According to HSE06 hybrid DFT, a (010)-oriented Co2PdNi3 surface (space group C2/m, no. 12) (11.4 Å thick film) has a net spin moment of 1.19 μ_B/atom.